First-principles data

Crystal, Space group, System, Method, Remark, Result
ring-opening step cyclo[BBB]* → BBB* on the Mo(110) surface, -, -, harmonic transition-state theory on r2SCAN+rVV10//rev-vdW-DF2, the same calculation in rev-vdW-DF2 missed its lab check on barriers, log10 k_fwd (s⁻¹) at 200 °C 11.9; log10 k_fwd (s⁻¹) at 300 °C 12.1; log10 k_fwd (s⁻¹) at 400 °C 12.2; log10 of the reverse rate constant in s⁻¹ at 300 °C 3.6
O interstitial near the amorphous Al2O3/amorphous InGaZnO4 interface, -, "1.5 Å into the amorphous InGaZnO4 from interface 1, bonded to 1 O at charge +2, bonded to 1 Al + 1 Ga at charge -2", HISS, one site in one model; a metastable level in HSE06; the glass itself may hold the carrier; includes a wider rearrangement of the stack; not converged with the cell's size; its depth differs with its charge; the same calculation in HSE06 missed its lab check, "E(0/-1) − EV, with EV of amorphous InGaZnO4 2.80 eV"
LiTaO3, R3c, "LiNbO3-type structure, in compression along [0001], other stresses relaxed", r2SCAN, -, lateral strain normal to both the load axis and [2-1-10] at 12% axial compression 4.0 %
gaseous MoCl2(CO)3, -, name: tricarbonyldichloromolybdenum, PBE0-D3(BJ)//ωB97X-D3(BJ), not checked against measurements; a ground state's spin is unsure, vertical ionization energy 8.81 eV; AIE 8.35 eV; vertical first electron affinity 2.44 eV; adiabatic electron affinity (AEA) 3.27 eV